Calculated properties

Formula & Symmetry & Method & Net magnetic moment [μB/atom] \\
\hline
AmCaLi$_2$H$_6$ & No. 225 & r²SCAN & 0.70 \\
Pd$_2$LiH$_2$ & No. 164 & GGA-PBEsol & 0.00 \\
MnCa$_3$AsF$_5$ & No. 129 & r2SCAN+U & 0.00 \\
Ca$_2$P$_2$S$_6$ & No. 14 & r2SCAN+rVV10 & 0.00 \\